{"formula": "diffusion of the pair of substitutional O and a vacancy on N sites along the Σ3 (112)[1-10] symmetric tilt grain boundary in rock-salt TiN", "xc": "PBEsol", "remark": "not checked against measurements", "defect formation energy at the boundary minus that of the same defect in bulk TiN [eV]": -1.14}